DFT results

CuAu-type InGaAs₂, interstitial Pd diffusion, an ordered alloy, path: the lowest for long-range travel within one plane, charge 0 by HSE06 hybrid DFT (remark: a rival form or path lies close; not checked against measurements) → migration volume (positive if pressure raises the barrier) 4.4 Å³, slope of the migration barrier with tensile biaxial strain in the (001) plane -10 meV/%, slope of the migration barrier with tensile strain under uniaxial stress along [100] of the tetragonal cell -5 meV/%
rhombohedral LaAlO₃, interstitial vanadium diffusion, path: the lowest for long-range travel along one line, charge +2 by GGA-PBEsol (remark: rough, as the host's stress is far from linear; a rival form or path lies close; not checked against measurements) → migration volume (positive if pressure raises the barrier) 1.8 Å³
rock-salt TaC (space group No. 225), V_{C}-mediated B_{C} diffusion, path: the lowest for long-range travel by RPBE (remark: a rival form or path lies close; not checked against measurements) → migration volume (positive if pressure raises the barrier) 4.3 Å³, slope of the migration barrier with tensile biaxial strain in the (001) plane (minimum over orientations) -208 meV/%, slope of the migration barrier with tensile biaxial strain in the (001) plane (maximum over orientations) -64 meV/%, slope of the migration barrier with tensile strain under uniaxial stress along [100] (minimum over orientations) -122 meV/%, slope of the migration barrier with tensile strain under uniaxial stress along [100] (maximum over orientations) 0 meV/%
zinc-blende InP (space group F-43m), Ni migration by the interstitial mechanism, path: the lowest for long-range travel, charge 0 by HSE06 hybrid DFT (remark: the same calculation in r2SCAN missed its lab check) → migration volume (positive if pressure raises the barrier) -1.1 Å³, slope of the migration barrier with tensile biaxial strain in the (001) plane 4 meV/%, slope of the migration barrier with tensile strain under uniaxial stress along [110] (minimum over orientations) -23 meV/%, slope of the migration barrier with tensile strain under uniaxial stress along [110] (maximum over orientations) 28 meV/%
C (space group Fd-3m), As migration by the interstitial mechanism, path: the lowest for long-range travel, charge -1 by DD-r²SCAN (remark: a change of spin could lower the barrier; a rival form or path lies close; the same calculation in r2SCAN missed its lab check) → migration volume (positive if pressure raises the barrier) 2.0 Å³, slope of the migration barrier with tensile biaxial strain in the (001) plane (minimum over orientations) -317 meV/%, slope of the migration barrier with tensile biaxial strain in the (001) plane (maximum over orientations) 28 meV/%, slope of the migration barrier with tensile strain under uniaxial stress along [110] (minimum over orientations) -494 meV/%, slope of the migration barrier with tensile strain under uniaxial stress along [110] (maximum over orientations) 240 meV/%
α-quartz GeO2 (space group P3121), Ti migration by the interstitial mechanism, path: the lowest for long-range travel along one line, charge +4 by r2SCAN meta-GGA (remark: a rival form or path lies close; not checked against measurements) → migration volume (positive if pressure raises the barrier) 1.2 Å³, slope of the migration barrier with tensile biaxial strain in the (001) plane -1 meV/%, slope of the migration barrier with tensile strain under uniaxial stress along [100] (minimum over orientations) -46 meV/%, slope of the migration barrier with tensile strain under uniaxial stress along [100] (maximum over orientations) 25 meV/%
cubic Y₂O₃ (space group No. 206), interstitial Mn diffusion, path: the lowest for long-range travel, charge +2 by r2SCAN meta-GGA (remark: a rival form or path lies close; not checked against measurements) → migration volume (positive if pressure raises the barrier) -0.8 Å³